Formula  Space group  Case  measured  Method  Remark  Electron effective mass [electron masses]
Ba2HfPbO6  #123  -  -  TPSS  -  0.20
Sc7AlN8  Fmm2  -  -  LDA  -  0.41
LuAlO3  #161  ε_biax = +1.6% in the (0001) plane  -  LDA  -  0.39
Li2MgGeO4  #12  -  -  PBEsol+D3(BJ)  -  0.43
Cs4CdPb3Br12  Im-3m  +1.2% biaxial strain in the (001) plane  -  r²SCAN  -  0.30
Mg2GeO2S2  #8  ε_biax = +2.4% in the (001) plane  -  GGA-PBEsol  -  0.27
ordered Mg0.5Hg0.5S  #115  at the lattice parameters of CdHgS2  -  GGA-PBEsol  -  0.13
ordered Sn0.5Ge0.5O  #26  -  -  MS2  -  0.36
GaAl2B3N6  P-6m2  -  -  r²SCAN  -  0.86
Al2BP3  P3m1  -  -  r²SCAN  -  0.35
SrMgTi2O6  #121  -  -  GGA-PBEsol  doubtful  1.48
Na3CuBr4  P-43m  -  -  PW91  -  0.35
BaSrTi2O6  #225  (001) in-plane biaxial strain of +1.5%, no out-of-plane cell relaxation  -  r²SCAN  -  0.65
rock-salt AgCl  Fm-3m  +2.4% biaxial strain in the (111) plane, other dimensions held  unstrained AgCl (Fm-3m): electron mass 0.43 m_e (polaron mass, cyclotron resonance)  GGA-PBE  -  0.27
AgAu3S2  #12  -  -  GGA-PBE  doubtful: the gap is so narrow that the bands may be inverted  0.30
LaLuO3  R-3c  -  -  MS2  -  4.18
ordered Sc0.8In0.2N  #12  (001) in-plane biaxial strain of +2%, no out-of-plane cell relaxation  -  GGA-PBEsol  -  0.44
ordered AlP0.75As0.25  #8  -3.6% uniaxial deformation along [010]  -  revPBE  -  0.33
TiZrO4  R-3m  -  -  GGA-PBE  -  1.01
NaI  #221  -  -  LDA  -  0.23
ordered GaSe0.75S0.25  #156  +1% uniaxial deformation along [1-100]  -  PBE+D3(BJ)  -  0.13
ordered Mg0.5Zn0.5S5  #12  -  -  GLLB-SC  -  2.21
cubic Ba2BiTaO6  -  +3% uniaxial deformation along [111]  -  GGA-PBEsol  -  0.62
Ga4SiO8  C2/m  at 1.5 GPa  -  rev-vdW-DF2  -  0.29